Within PET-OMat-S (machine-learned potential), cubic LiMn (Pm-3m) is found to have a ΔH$_{f}$ of 0.46 eV per atom. monoclinic PbCs$_{2}$GeO$_{4}$ (C2) was studied in DFT-PBEsol, where its theoretical minimum direct band gap equals 2.567 eV. Within DFT-PBEsol, cubic TaCu (Pm-3m) is found to have a ΔH$_{f}$ of 0.19 eV per atom. Within SevenNet-0 (machine-learned potential), tetragonal Sc$_{2}$YLaO$_{6}$ (P4/mmm) (remark: without LO-TO splitting) is found to have a highest phonon wavenumber at q = 0 (without LO–TO splitting) of 793 cm⁻¹. monoclinic In$_{4}$P$_{3}$As (Cm) ((001) in-plane biaxial strain of +1.5%) was studied in DFT-r2SCAN, where its hole conductivity effective mass (directional harmonic mean) equals 0.143 mₑ, its total energy per atom referenced to zero strain equals 4.002 meV atom⁻¹ and its half-trace of the in-plane stress tensor (compression negative) equals 1.612 GPa. tetragonal Pd$_{3}$Co$_{3}$FeMn (P4mm) ((001) in-plane biaxial strain of +0.8%) was studied in DFT-PBE, where its (001) out-of-plane strain equals -1.160 %. Within DFT (LDA), an isolated sheet of ZrHfN$_{2}$Br$_{2}$ (+6% in-plane uniaxial strain perpendicular to the shortest lattice vector) is found to have a hole conductivity effective mass (directional harmonic mean) of 1.414 mₑ, a total energy per atom referenced to zero strain of 27.41 meV atom⁻¹ and a uniaxial membrane stress (negative in compression) of 7.948 N/m. ZrSiO4 (Pmc21) was studied in DFT-PBEsol (remark: doubtful), where its electron effective mass m* equals 1.47 mₑ. rhombohedral octalithium plumbate (R-3) was studied in DFT-PBEsol, where its theoretical E$_{gap}$ equals 2.54 eV. Within DFT-PBEsol, trigonal Ga$_{2}$InScSe$_{6}$ (P-3m1) (remark: without LO-TO splitting) is found to have a highest phonon wavenumber at q = 0 (without LO–TO splitting) of 248 cm⁻¹. Within DFT-PBE, TiVSiGe (Pmm2) (+3.6% biaxial strain in the (001) plane) is found to have a (001) out-of-plane strain of -3.728 %. Within rVV10, orthorhombic Zr$_{2}$PbBaO$_{6}$ (Pmm2) (+1.5% [001] uniaxial strain) (remark: doubtful) is found to have a hole conductivity effective mass (directional harmonic mean) of 1.775 mₑ.